| crystal | system | method | remark | result |
|---|---|---|---|---|
| acac adlayer on mixed Al/Ni-terminated NiAl(110) | 0.94 nm² cell, acac: acetylacetonate | r²SCAN+rVV10//rev-vdW-DF2 | not checked against measurements | average formation energy per adsorbate at a coverage of 1.1 nm⁻², relative to gas-phase CH4, H2O and H2 4.61 eV; average formation energy per adsorbate at a coverage of 2.1 nm⁻², relative to gas-phase CH4, H2O and H2 4.58 eV; average formation energy per adsorbate at a coverage of 3.2 nm⁻², relative to gas-phase CH4, H2O and H2 4.75 eV; average formation energy per adsorbate at a coverage of 4.3 nm⁻², relative to gas-phase CH4, H2O and H2 5.06 eV |
| CH3O* adlayer on hexagonal MoSi2(10-11) (Si termination) | periodic surface cell of 1.07 square nanometres | r²SCAN+rVV10//rev-vdW-DF2 | not checked against measurements | average formation energy per adsorbate at a coverage of 0.9 nm⁻², relative to gas-phase CH4, H2O and H2 -0.24 eV; average formation energy per adsorbate at a coverage of 1.9 nm⁻², relative to gas-phase CH4, H2O and H2 -0.20 eV; average formation energy per adsorbate at a coverage of 2.8 nm⁻², relative to gas-phase CH4, H2O and H2 -0.13 eV |
| an adlayer of atomic B on Ni(111) | 0.85 nm² cell | RPBE//rev-vdW-DF2 | not checked against measurements; the surface itself rearranges; lies above a mixture of thinner and denser layers in rev-vdW-DF2; may be far too high, as forms that rebuild the surface were set aside | average formation energy per adsorbate with respect to BH3 and H2 gases, 9.4 adsorbates/nm² -1.04 eV |
| atomic Si adsorbed on Ni-terminated δ-Ni2Si(100) (axes b < a < c) | periodic surface cell of 1.05 square nanometres | RPBE//rev-vdW-DF2 | not checked against measurements | average formation energy per adsorbate with respect to SiH4 and H2 gases, 15.3 adsorbates/nm² -0.23 eV |